Calculated properties

an orthorhombic NaBF4(100) slab (3.4 Å thick film) was studied in optB88-vdW, where its electron affinity equals 1.82 eV. Within GGA-PBEsol, a Hf2PtSi2(100) slab (P4/mbm) (6.3 Å thick film) is found to have an electron affinity of 3.74 eV. The (010) surface of NaHgSe (C2/m) (13.4 Å film) was studied in GGA-PBEsol, where its electron affinity equals 3.41 eV. a Cs2CuAuCl6(100) slab (I4/mmm) (14.2 Å thick film) was studied in r²SCAN, where its electron affinity equals 5.33 eV.